Calculated properties

Within r²SCAN, ErGa3 (Pm-3m, No. 221) is found to have a phonon energy ħω below which 50% of the resistivity ρ(77 K) arises of 11 meV.

Within r²SCAN, LiRh3 (Imm2, No. 44) is found to have a phonon energy ħω below which 50% of the resistivity ρ(77 K) arises of 17 meV.

Ca2ZrIr3 (P63/mmc, No. 194) was studied in r²SCAN, where its phonon energy ħω below which 50% of the resistivity ρ(77 K) arises equals 6.9 meV.

IrSn2 (Fm-3m, No. 225) was studied in PBEsol + spin-orbit coupling, where its phonon energy ħω below which 50% of the resistivity ρ(77 K) arises equals 11 meV.

Within PBEsol, HoVB4 (Pbam, No. 55) is found to have a phonon energy ħω below which 50% of the resistivity ρ(77 K) arises of 19 meV.

In4As3S (I-42m, No. 121) was studied in r²SCAN, where its phonon energy ħω below which 50% of the resistivity ρ(77 K) arises equals 6.4 meV.

Within PBEsol, Sc5Rh4Si10 (P4/mbm, No. 127) is found to have a phonon energy ħω below which 50% of the resistivity ρ(77 K) arises of 13 meV.

Within r²SCAN, PrSi (Pnma) is found to have a phonon energy ħω below which 50% of the resistivity ρ(77 K) arises of 13 meV.

Y2AlSi2 (Immm, No. 71) was studied in r²SCAN, where its phonon energy ħω below which 50% of the resistivity ρ(77 K) arises equals 19 meV.

Zr4C3O (Cmmm) was studied in r²SCAN, where its phonon energy ħω below which 50% of the resistivity ρ(77 K) arises equals 22 meV.

Within r²SCAN, NdNiP (P63/mmc, No. 194) is found to have a phonon energy ħω below which 50% of the resistivity ρ(77 K) arises of 14 meV.

PrZn3 (Pnma) was studied in r²SCAN, where its phonon energy ħω below which 50% of the resistivity ρ(77 K) arises equals 8.8 meV.

LaIr2Si2 (P4/nmm) was studied in r²SCAN, where its phonon energy ħω below which 50% of the resistivity ρ(77 K) arises equals 9.7 meV.

LaRuSi (P4/nmm, No. 129) was studied in r²SCAN, where its phonon energy ħω below which 50% of the resistivity ρ(77 K) arises equals 11 meV.

Within r²SCAN, AgZnAl2 (R-3m, No. 166) is found to have a phonon energy ħω below which 50% of the resistivity ρ(77 K) arises of 11 meV.

LaPd2Si2 (I4/mmm, No. 139) was studied in r²SCAN, where its phonon energy ħω below which 50% of the resistivity ρ(77 K) arises equals 12 meV.

Within r²SCAN, HfTi2N (Cmmm, No. 65) is found to have a phonon energy ħω below which 50% of the resistivity ρ(77 K) arises of 17 meV.

Within PBEsol + spin-orbit coupling, La2Au6Si3 (P-62m, No. 189) is found to have a phonon energy ħω below which 50% of the resistivity ρ(77 K) arises of 7.5 meV.

YPt2B2C (I4/mmm) was studied in r²SCAN, where its phonon energy ħω below which 50% of the resistivity ρ(77 K) arises equals 9.0 meV.

Within r²SCAN, YCd3 (Cmcm, No. 63) is found to have a phonon energy ħω below which 50% of the resistivity ρ(77 K) arises of 8.6 meV.

Within r²SCAN, NiAs-type titanium(II) sulfide is found to have a phonon energy ħω below which 50% of the resistivity ρ(77 K) arises of 18 meV.

Sc5Ge4 (Pnma, No. 62) was studied in PBEsol, where its phonon energy ħω below which 50% of the resistivity ρ(77 K) arises equals 12 meV.

ordered Zr3In0.25Al0.75 (P4/mmm, No. 123) was studied in r²SCAN, where its phonon energy ħω below which 50% of the resistivity ρ(77 K) arises equals 16 meV.

Within r²SCAN, Sc3Cu4Si4 (Immm, No. 71) is found to have a phonon energy ħω below which 50% of the resistivity ρ(77 K) arises of 16 meV.